Calculated properties

gaseous Ru(chd) (name: (1,3-cyclohexadiene)ruthenium) was studied in PBE0-D3(BJ)//ωB97X-D3(BJ) (remark: not checked against measurements), where its ionisation energy (vertical) equals 6.15 eV, its AIE equals 6.04 eV, its EA_vert equals 0.37 eV, its adiabatic electron affinity (EA_a) equals 0.41 eV and its vertical electron detachment energy of the anion equals 0.38 eV. gaseous IrO2F2 (name: difluorodioxoiridium) was studied in PBE0-D3(BJ)//ωB97X-D3(BJ) (remark: not checked against measurements), where its ionisation energy (vertical) equals 11.07 eV, its AIE equals 10.80 eV, its EA_vert equals 2.74 eV and its adiabatic electron affinity (EA_a) equals 4.23 eV. Within CCSD(T)//ωB97X-D3(BJ), gaseous c-C3F6 (name: hexafluorocyclopropane) is found to have an ionisation energy (vertical) of 12.36 eV and an adiabatic electron affinity (EA_a) of 0.14 eV. gaseous CH2CN (name: cyanomethyl radical) was studied in PBE0-D3(BJ)//ωB97X-D3(BJ) (remark: not checked against measurements), where its ionisation energy (vertical) equals 10.40 eV, its EA_vert equals 1.42 eV and its vertical electron detachment energy of the anion equals 1.54 eV. Within CCSD(T)//ωB97X-D3(BJ), gaseous NiHCl (name: chlorohydridonickel) (remark: not checked against measurements) is found to have an ionisation energy (vertical) of 11.12 eV, an AIE (cation rearranges) of 8.18 eV, an EA_vert of 2.39 eV, an adiabatic electron affinity (EA_a) of 2.57 eV and a vertical electron detachment energy of the anion of 2.65 eV. Within CCSD(T)//ωB97X-D3(BJ), gaseous FCN (name: cyanogen fluoride) is found to have an ionisation energy (vertical) of 13.68 eV, an AIE of 13.27 eV and an adiabatic electron affinity (EA_a) of 0.30 eV. gaseous IrCl(CO)2 (name: dicarbonylchloroiridium) was studied in PBE0-D3(BJ)//ωB97X-D3(BJ) (remark: not checked against measurements), where its ionisation energy (vertical) equals 9.55 eV, its AIE equals 9.41 eV, its EA_vert equals 1.60 eV, its adiabatic electron affinity (EA_a) equals 2.07 eV and its vertical electron detachment energy of the anion equals 2.63 eV. Within r²SCAN-D4//ωB97X-D3(BJ), gaseous WH5 (name: tungsten pentahydride) (remark: not checked against measurements) is found to have an ionisation energy (vertical) of 8.79 eV, an AIE (cation rearranges) of 8.57 eV, an EA_vert of 0.94 eV, an adiabatic electron affinity (EA_a) of 1.30 eV and a vertical electron detachment energy of the anion of 2.71 eV. gaseous PCl2(NHMe) (name: dichloro(methylamino)phosphine) was studied in B2GP-PLYP-D3(BJ)//ωB97X-D3(BJ) (remark: not checked against measurements), where its ionisation energy (vertical) equals 9.80 eV, its AIE equals 8.75 eV, its AEA (anion consists of loosely bound fragments) equals 1.04 eV and its anion VDE (anion is a weakly bound complex of fragments) equals 3.57 eV. Within B2GP-PLYP-D3(BJ)//ωB97X-D3(BJ), gaseous SnCl2(CO) (name: carbonyldichlorotin) (remark: not checked against measurements) is found to have an ionisation energy (vertical) of 9.87 eV, an AIE of 9.48 eV, an EA_vert of 0.71 eV, an AEA (anion consists of loosely bound fragments) of 1.47 eV and an anion VDE (anion is a weakly bound complex of fragments) of 1.75 eV. Within B2GP-PLYP-D3(BJ)//ωB97X-D3(BJ), gaseous Mn(OAc)2 (name: bis(acetato)manganese) (remark: not checked against measurements; spin-contaminated) is found to have an ionisation energy (vertical) of 9.93 eV. Within PBE0-D3(BJ)//ωB97X-D3(BJ), gaseous CoCl2(SMe2) (name: dichloro(dimethyl sulfide)cobalt) (remark: not checked against measurements) is found to have an ionisation energy (vertical) of 8.97 eV, an EA_vert of 1.53 eV, an adiabatic electron affinity (EA_a) of 1.64 eV and a vertical electron detachment energy of the anion of 1.78 eV. gaseous Mn2(CO)10 (name: dimanganese decacarbonyl) was studied in ωB97M-V//ωB97X-D3(BJ) (remark: not checked against measurements; the double hybrid and the other functionals disagree), where its ionisation energy (vertical) equals 7.95 eV, its EA_vert equals 0.53 eV, its adiabatic electron affinity (EA_a) equals 1.46 eV and its vertical electron detachment energy of the anion equals 2.14 eV. Within B2GP-PLYP-D3(BJ)//ωB97X-D3(BJ), gaseous TiCl3(NEtMe) (name: trichloro(ethylmethylamido)titanium) (remark: not checked against measurements) is found to have an ionisation energy (vertical) of 9.36 eV, an EA_vert of 1.29 eV, an adiabatic electron affinity (EA_a) of 1.85 eV and a vertical electron detachment energy of the anion of 2.18 eV. gaseous WOCl4(SMe2) (name: tetrachloro(dimethyl sulfide)oxotungsten) was studied in ωB97M-V//ωB97X-D3(BJ) (remark: not checked against measurements), where its ionisation energy (vertical) equals 9.73 eV and its EA_vert equals 3.28 eV. Within PBE0-D3(BJ)//ωB97X-D3(BJ), gaseous SiEt3Cl (name: chlorotriethylsilane) (remark: not checked against measurements) is found to have an ionisation energy (vertical) of 9.55 eV and an AIE of 8.87 eV.